DFT results

| crystal | space group | case | functional | remark | result |
|---|---|---|---|---|---|
| MgPd₅ intermetallic | Cmmm, no. 65 | - | DFT (PBEsol) | - | electronic density of states near the Fermi level (within about 0.2 eV) 1.037 states/eV per atom; Hill shear modulus 59.70 GPa; Hill Young's modulus E_H 160.2 GPa; VRH Poisson's ratio 0.341; longitudinal sound speed in the polycrystalline material 4.871 km s⁻¹; polycrystalline shear wave velocity 2.390 km s⁻¹ |
| Mo₃Ag₂Cu₃ intermetallic | Amm2, no. 38 | - | hybrid DFT (HSE06) | - | electronic density of states near the Fermi level (within about 0.2 eV) 0.357 states/eV per atom |
| MgSc₂Ga intermetallic | Fm3̄m, no. 225 | - | HSE03 | - | electronic density of states near the Fermi level (within about 0.2 eV) 0.519 states/eV per atom; ⟨v_F⟩ 3.924 10⁵ m/s |
| TiNbSe4 | P2/m | +2% biaxial strain in the (001) plane, other dimensions held | r²SCAN+D3(BJ) | - | electronic density of states near the Fermi level (within about 0.2 eV) 0.509 states/eV per atom; strain energy per atom 8.187 meV per atom; half-trace of the in-plane stress tensor (compression negative) 2.909 GPa |
| MgLuCu₃Ag intermetallic | R3m, no. 160 | on the lattice of MgScCu3Ag | r²SCAN+SOC | - | electronic density of states near the Fermi level (within about 0.2 eV) 0.466 states/eV per atom |
| W2B | I4/mcm | - | MS2 | - | electronic density of states near the Fermi level (within about 0.2 eV) 0.567 states/eV per atom |
| YCuAu₄ intermetallic | R3m, no. 160 | - | SCAN | - | electronic density of states near the Fermi level (within about 0.2 eV) 0.519 states/eV per atom |
| TiSnSeTe₃ | P3m1, no. 156 | - | r²SCAN+rVV10 | - | electronic density of states near the Fermi level (within about 0.2 eV) 0.541 states/eV per atom |
| Hf2ZrLiN | P4/mmm | - | DFT (PBEsol) | - | electronic density of states near the Fermi level (within about 0.2 eV) 0.552 states/eV per atom; Hill shear modulus 76.98 GPa; Hill Young's modulus E_H 194.0 GPa; stiffness matrix element C11 273.5 GPa; stiffness matrix element C12 72.54 GPa; stiffness matrix element C13 64.31 GPa |
| In₂Mg intermetallic | C2/m, no. 12 | - | DFT (PBEsol) | doubtful | electronic density of states near the Fermi level (within about 0.2 eV) 0.422 states/eV per atom |
| PdAu₂Zn₂ intermetallic | R3̄m, no. 166 | -1.5% biaxial strain in the (0001) plane | DFT (r2SCAN) | - | electronic density of states near the Fermi level (within about 0.2 eV) 0.209 states/eV per atom; strain energy per atom 5.198 meV per atom; half-trace of the in-plane stress tensor (compression negative) -3.597 GPa |
| Sc₂AgSn intermetallic | Fm3̄m, no. 225 | - | vdW-DF-cx | - | electronic density of states near the Fermi level (within about 0.2 eV) 1.074 states/eV per atom; ⟨v_F⟩ 1.907 10⁵ m/s; Hill shear modulus 32.36 GPa; Hill Young's modulus E_H 86.44 GPa; stiffness matrix element C11 105.1 GPa; stiffness matrix element C12 78.98 GPa |